Within DFT-HSE06, the Sc$_\text{Ga}$-B$_\text{Ga}$ associate in gallium mononitride (charge +1, spin 1/2, about Cs symmetry, nucleus: Ga with 4 N at 1.92 to 2.03 Å, 5.22 Å from the atom with the most spin, mean of 2 alike) (remark: the isotropic part lacks core polarization) is found to have an A$_{iso}$(⁶⁹Ga) of -9.39 MHz and an anisotropic part (A∥ − a$_{iso}$)/2 of the ⁶⁹Ga hyperfine interaction of 0.83 MHz.